* initially bare GaN(10-10), after adsorbing 9.1 HBr per nm², 0.99 nm² cell: r2SCAN+rVV10 (remark: a rebuilt layer, which a real surface needn't reach; from a provisional projection) average N-Ga back-bond ICOHP before surface modification (bonds that stay intact, surface N that receives 1 added H) -6.79 eV, post-modification mean ICOHP of surviving back bonds to Ga at surface N bonded to 1 added H -5.67 eV
* Ru(acac)3* → Ru(acac)2* + acac* on H-precovered Ru(10-15) (8.9 H/nm²), 1.69 nm² cell, acac: acetylacetonate: optB88-vdW//rev-vdW-DF2 (remark: the same calculation in rev-vdW-DF2 missed its lab check on clean surfaces' barriers) transition-state energy relative to the adsorbed reactant 0.32 eV, E<sub>TS</sub> relative to the gas-phase reactant -3.17 eV, TS energy shift, covered minus clean surface, gas-referenced 1.71 eV
* ZnTe, point defect Sb<sub>Zn</sub>, net magnetization 1 μB (q = 0), 0 μB (q = -1): HISS (remark: this method missed its lab check) (0/−1) acceptor level above the valence band 1.82 eV, (0/−1) acceptor level below the conduction band 0.81 eV
* MgO, Li<sub>Mg</sub>–V<sub>Mg</sub> complex, charge state 0, total spin 1/2, approximate point group C2v: PBEsol on HSE06 geometries total lithium spin population 0.01 electrons, total magnesium spin population 0.00 electrons, total oxygen spin population 0.99 electrons
* monoclinic HfO<sub>2</sub> (space group #14), C<sub>O</sub>–Sn<sub>Hf</sub> complex, O site in a shell of 3 Hf, mean radius 2.08 Å, charge states 0 and -1 with net moments of 2 μB and 1 μB respectively, the -1 state being metastable: hybrid DFT (HSE06) (remark: one charge is never the lowest (negative U); the spin is unsure; such energies were too low in their lab check) vertical emission energy for radiative electron capture at charge state 0 1.50 eV, E<sub>abs</sub> for electron photoemission to the conduction band from q = -1 (vertical) 3.59 eV
* bare Rh(111) slab, Br atom (bonded to Si, and to Rh of the surface; one of 3 alike) of intact adsorbed SiBr4, adsorbed at an areal density of 1.01/nm²: r2SCAN on r2SCAN+rVV10 geometries (remark: at best metastable, as a reacted form is lower) atoms-in-molecules (AIM) charge on Br in the ground state -0.57 e, Bader charge on Br in the core-hole state, including the charge of the hole -0.07 e, increase in the adsorbate's Bader electron population with the core hole (an overestimate of the charge transfer) 0.75
* hydroxylated α-Al<sub>2</sub>O<sub>3</sub>(0001) slab carrying 15.3 bridging OH groups per square nanometer of surface, C atom (bonded to 3 H and C; one of 3 alike) of intact adsorbed Ta(NtBu)(NMe2)3, adsorbed at an areal density of 0.73/nm²: HSE06 ΔSCF on r2SCAN+rVV10 geometries (remark: its lab check passed, but had no case like this) C 1s binding energy (referenced to the vacuum level of the adsorbate-free surface, calibrated to one measured line) 288.83 eV
* beta-SiC, point defect B<sub>C</sub>, net magnetization 2 μB (q = +1), 1 μB (q = 0): DD-r2SCAN (remark: from an extrapolated curve; such barriers missed their lab check, and real ones can be far lower) height of the crossing point above the initial-state minimum in the configuration coordinate diagram, electron capture at q = +1 2.38 eV